DFT results

ordered Ta0.6Nb0.4N in No. 38, biaxially strained by -1% in the (001) plane by r²SCAN -> density of states N(E) averaged over approximately E_F ± 0.2 eV 0.035 states/eV per atom, strain energy E_s 5.505 meV per atom, mean biaxial stress (tension positive) -8.319 GPa
Ru4Ag2PtNi in No. 123 by PET-OMat-S (machine-learned potential) (remark: without LO-TO splitting) -> maximum zone-center phonon frequency (no LO-TO splitting) 249 cm^-1
Pb5Ge3O8 in No. 8 by HSE06@PBE -> calculated band gap 1.8 eV
Sn2SSe, sheet by PBEsol -> mean nearest-neighbour (NN) spacing 2.626 Å, thickness d from the bottommost to the topmost atom 2.760 Å, a-axis lattice constant 4.127 Å, cell length b 4.224 Å, mean first-shell distance at the Sn site 2.823 Å
HfZr2SiO8 in No. 65 by PBE -> calculated minimum direct band gap 2.501 eV
Co3PtSiS2 in No. 166 by PBEsol -> volume 13 Å³/atom
Pd2Pt2GeSi3 in No. 6, -3% [001] uniaxial strain by r²SCAN -> volume 15 Å³/atom
PbGd2Se4 in No. 122 by PBE+U -> volume 26 Å³/atom
CrHfN2 in No. 187 by PET-OMat-S (machine-learned potential) -> elastic stiffness coefficient c44 152.7 GPa, ν (Hill average) 0.273, aggregate compressional wave velocity V_P 6.726 km s⁻¹, aggregate shear-wave velocity V_S 3.757 km s⁻¹, elastic Debye temperature θ_D 580.6 K
Pt3MgO6 in No. 65 by rev-vdW-DF2 (remark: doubtful: it includes the strain energy of another functional's geometry) -> enthalpy of formation -1.1 eV/atom
rock-salt BiSe, P = 3 GPa by PBE+D4 -> density of states N(E) averaged over approximately E_F ± 0.2 eV 0.701 states/eV per atom, average Fermi velocity 10.30 10⁵ m/s
Zn2HgBeTe4 in No. 5, biaxially strained by +1.6% in the (001) plane by PBEsol -> orientationally averaged effective hole mass (harmonic average) 0.167 m_0, strain energy E_s 4.030 meV per atom, mean biaxial stress (tension positive) 1.472 GPa
Mo3Hf2SiCN3 in No. 44 by PBEsol -> calculated band gap 0.0 eV
Ni by PBEsol -> bulk modulus B 226 GPa [measured: bulk modulus 190 GPa (adiabatic)]
AlGaInSb3 in No. 156 by PET-OMAD-S (machine-learned potential) -> elastic stiffness coefficient c44 20.02 GPa
Cd2MgTe3 in No. 156 by MACE-MPA-0 (machine-learned potential) -> volume 36 Å³/atom